Simulation summary

With PBEsol+SOC + Landauer transport, we obtain for the Σ3 (111)[1-10] symmetric tilt grain boundary in rock-salt HfN (remark: the same calculation in r2SCAN missed its lab check on pure metals' clean boundaries) a specific resistance of 0.652 fΩ m², a mean electron reflection probability of 43.2 % and a Landauer conductance per area of 0.6634 ×10¹⁵ S/m².

Calculations on the gas-phase reaction Pb(OMe)2 → PbH(OMe) + HCHO with transition-state theory on r2SCAN-D4//ωB97M-V (remark: not checked against measurements; the saddle lies below the separated products) yield a log10 of the high-pressure rate constant in s⁻¹ (200 °C) of -0.5, a log10 of the high-pressure rate constant in s⁻¹ (300 °C) of 1.9 and a log10 of the high-pressure rate constant in s⁻¹ (400 °C) of 3.6.

With rev-vdW-DF2, we obtain for Cr adatom on free-standing monolayer h-BN (remark: a further charge may be stable) a most stable charge with Fermi level in mid gap of 0.00 e.

Calculations on an O atom (bonded to 4 In; 3.00 Å from the defect) at interstitial H (charge +1; as a hydroxyl; nearest metals In at 2.4 Å, In at 2.4 Å, In at 2.8 Å, In at 2.9 Å and In at 3.3 Å) in am-In₂O₃ with r2SCAN (remark: such values missed their lab check; a learned potential made the glass) yield a quadrupole coupling C_Q of ¹⁷O of 2.79 MHz and a field-gradient asymmetry η of 0.43.

Calculations on an O atom (neighbours Ga at 1.90 Å (which has 5 O), In at 2.20 Å (5 O), In at 2.23 Å (6 O), In at 2.34 Å (5 O); 3.64 Å from the defect) at an O vacancy holding one H (charge -1; as H on metal; the missing O was bonded to 1 In and 2 Ga; nearest metals Ga at 1.9 Å, Ga at 2.0 Å, In at 2.2 Å, In at 3.1 Å and Ga at 3.2 Å) in amorphous In-Ga oxide (In:Ga = 1:1) with HSE06 on r2SCAN geometries (remark: such values missed their lab check; a learned potential made the glass; it may ionize in a larger cell; metals trap two of the electrons, and in HSE06 such forms are almost never as stable as charge +1; the sign means little, as η is near 1) yield a quadrupole coupling C_Q of ¹⁷O of 1.67 MHz and a field-gradient asymmetry η of 0.92.

With PBEsol on HSE06 geometries, we obtain for an N dangling bond (backed by two Si) (charge +1; 0.7 Å into the Si from the interface; nearest its centre are N at 0.0 Å, Si at 1.7 Å and Si at 1.8 Å) in a stack of Si3N4 on Si(001) (remark: atoms' shifts narrowly missed their lab check; one small model of the interface) an initial-state N 1s binding-energy shift caused by the defect (one atom 3.0 Å from the defect's centre) of 0.38 eV, an initial-state Si 2p binding-energy shift caused by the defect (one atom 3.0 Å from the defect's centre) of 0.22 eV, an initial-state N 1s binding-energy shift caused by the defect (one atom 3.2 Å from the defect's centre) of 0.71 eV, an initial-state Si 2p binding-energy shift caused by the defect (one atom 3.5 Å from the defect's centre, the lower in value of 2 sorts there) of 0.19 eV, an initial-state Si 2p binding-energy shift caused by the defect (one atom 3.5 Å from the defect's centre, the higher in value of 2 sorts there) of 0.62 eV and an initial-state Si 2p binding-energy shift caused by the defect (one atom 3.8 Å from the defect's centre) of 0.83 eV.

With rev-vdW-DF2, we obtain for SiH₃Cl on Si-terminated C54 TiSi₂(111) with 10.3 preadsorbed Cl atoms per nm² (1.36 nm² of surface per periodic cell) (remark: the surface itself rearranges; the layer rearranges into a lower form than its reference; the layer has a lower arrangement that the search missed; may include a further rebuilding of the surface) a net Bader charge on the adsorbate of 0.01 e, a work function change on adsorption of -0.08 eV and a highest harmonic wavenumber of the adsorbate of 2201 cm-1.

With RPBE + transition-state theory with r2SCAN vibrations, we obtain for Ni₅Al₃ (Cmmm, No. 65) (0.2 at.% Ni excess, a < b) (remark: the same calculation in r2SCAN missed its lab check on diffusion in compounds; a lower path may exist; a lower form of the defect may exist) a Arrhenius activation energy at 300 °C of the net-transport (not tracer) diffusivity of Al (along a) of 3.00 eV, a log10 of the net-transport (not tracer) diffusivity of Al in cm²/s at 100 °C (along a) of -42.8, a log10 of the net-transport (not tracer) diffusivity of Al in cm²/s at 300 °C (along a) of -28.8 and a log10 of the net-transport (not tracer) diffusivity of Al in cm²/s at 400 °C (along a) of -24.8.

Calculations on an O atom (bonded to 1 Ga and 3 Zn at 1.89 to 2.07 Å) in amorphous InGaZnO_x (In/Ga/Zn molar ratio 1/3/2) (defect-free, melt-quenched sample 4) with LAK on r2SCAN geometries (remark: such values missed their lab check; a learned potential made the glass) yield a quadrupole coupling C_Q of ¹⁷O of -1.92 MHz.

Calculations on PCl3 adsorbed on Si₀.₅Ge₀.₅(100)-(2×1):H (1 H per dimer atom) (cell footprint 1.22 nm²) with rev-vdW-DF2//r2SCAN+rVV10 (remark: not checked against measurements; one random arrangement of the alloy) yield a molecular adsorption energy (negative if bound) of -0.32 eV.

Calculations on the reaction Al-O + CH3OH → Al-OCH3 + H-O of one molecule with one Al-O bond in Al₂O₃ in non-crystalline form (single reaction site picked for a low TS: breaking bond 1.73 Å, first shell of attacked Al 4 O, first shell of leaving O 3 Al, angles to the bond at leaving atom 127° and 134°) with transition-state theory on r2SCAN+rVV10 (remark: not checked against measurements; a learned potential made the glass; other bonds change too; includes the molecule's move from another atom, where it may react more easily; the attacked bond doesn't fully break; no tunnelling or back reaction) yield a log10 of the prefactor in s⁻¹ (including the zero-point term, 25 °C) of 14.5, a log10 of the prefactor in s⁻¹ (including the zero-point term, 400 °C) of 13.9 and a log10 of the prefactor in s⁻¹ (including the zero-point term, 900 °C) of 13.7.

With r2SCAN, we obtain for AlN (wurtzite), Mg content 12.5% and Hf content 12.5% of cation sites (fully relaxed, single Al₃₆Mg₆Hf₆N₄₈ SQS, single domain) (remark: not checked against measurements) an elastic constant C11 of 334 GPa, an elastic constant C12 of 140 GPa, an elastic constant C13 of 119 GPa, an elastic constant C33 of 248 GPa and an elastic constant C44 of 107 GPa.